Calculated properties

formula  space group  functional  result
K3AlP2  P-1  r2SCAN+rVV10  elastic stiffness C24 2.9 GPa; elastic stiffness C25 1.1 GPa; elastic stiffness C26 -2.7 GPa; elastic stiffness C34 -2.5 GPa; elastic stiffness C35 1.3 GPa; elastic stiffness C36 -0.5 GPa
MoCr5Rh6  P2/m  r2SCAN  average Bader charge of Mo 0.72 e; average Bader charge of Cr 0.81 e; average Bader charge of Rh -0.79 e
HfTi8  I4/mmm  r2SCAN  dip position in the reflection spectrum 510 nm; R at the reflectance dip 48 %
Ce3CoAlS7  P6_3  r2SCAN  average volume per atom 21.8 Å³ per atom
Ir11Zn6B5  Pmm2  r2SCAN  density of states at the Fermi level with spin-orbit coupling 0.26 per eV per atom; cohesive energy Ec including the spin-orbit interaction 5.30 eV atom⁻¹
MgRuRhSb  F-43m  HSE06  calculated band gap with SOC 0.00 eV
Ba2Pd3PtSn4  P-4m2  r2SCAN  real part ε1 of the complex permittivity for 633 nm light -8.4; Im(ε) at 633 nm 12
Fe5Ni4  I4/mmm  r2SCAN  average volume per atom 11.3 Å³ per atom
AgCuSe  Cm  r2SCAN+rVV10  elastic stiffness C11 72.7 GPa; elastic stiffness C12 38.9 GPa; elastic stiffness C13 32.3 GPa; elastic stiffness C22 120 GPa; elastic stiffness C23 20.2 GPa; elastic stiffness C33 48.1 GPa
Mn6Co5Ir  Immm  r2SCAN  plasma energy 3.72 eV; RMS Fermi velocity 3.00 ×10⁵ m/s; λ × ρ0 11.9 ×10⁻¹⁶ Ω m²; ωp,min 3.62 eV; largest principal plasma frequency 3.83 eV; ρλ along the most favorable axis 11.4 ×10⁻¹⁶ Ω m²
Fr5Sb2Br12  C2/m  r2SCAN+rVV10  average Bader charge of Fr 0.87 e; average Bader charge of Sb 1.47 e; average Bader charge of Br -0.61 e
RaPdCl5  Immm  r2SCAN+rVV10 shifted to the HSE06 gap  n∞ 3.41; high-frequency dielectric constant ε∞ 11.6; long-wavelength birefringence 3.073; optical anisotropy Δn (589 nm) 1.676; direct absorption edge (α = 1 μm⁻¹) 1.59 eV; calculated E_onset − Eg 0.17 eV
TaNiRhCu  I-4m2  r2SCAN  Ta 5d PDOS at EF (states/eV/Ta atom) 0.59; Ni 3d PDOS at EF (states/eV/Ni atom) 0.36; Rh 4d PDOS at EF (states/eV/Rh atom) 0.33; Cu 3d PDOS at EF (states/eV/Cu atom) 0.13
ThNF  R-3m  r2SCAN  electron DOS effective mass 4.8 m_e; CB effective density of states at room temperature 2.6e+20 cm⁻³; spacing of the two lowest CBs 1.00 eV; mh* 1.1 m_e; density of states effective mass of holes 4.4 m_e; NV (300 K) 2.3e+20 cm⁻³
BaBiAs  C2/m  r2SCAN+rVV10  dip position in the reflection spectrum 480 nm; R at the reflectance dip 35 %
KCu2AsS3  P-1  r2SCAN shifted to the HSE06 gap  n(589 nm, E nearly ⊥ ac) 2.72; n at 589 nm along the indicatrix axis 33° from the crystallographic c axis 3.19; refractive index at 589 nm in a direction 34° from the a axis 3.26